- α-cristobalite SiO2(101) with 4.9 OCH3 per nm², etch step (*O)3Si(OCH3) + HCl(g) → (*O)3SiCl + CH3OH(g) (HCl replacing OCH3), 1.63 nm² cell: r2SCAN+rVV10 Si-Cl distance at the transition state (a bond that the reaction forms) 2.30 Å, O-H distance at the transition state (a bond that the reaction forms) 0.98 Å, Cl-H distance at the transition state (a bond that the reaction breaks) 2.36 Å, Si-O distance at the transition state (a bond that the reaction breaks) 1.90 Å